DFT results

compound; system; theory; HOMO energy at 0.7 Å [eV]; HOMO energy at 0.8 Å [eV]; HOMO energy at 0.9 Å [eV]; HOMO energy at 1 Å [eV]; HOMO energy at 1.1 Å [eV]; HOMO energy at 1.2 Å [eV]
free pair of neutral zinc and niobium atoms; best candidate found for the electronic ground state; scalar-relativistic r2SCAN; -3.31; -3.26; -3.29; -3.47; -3.52; -3.55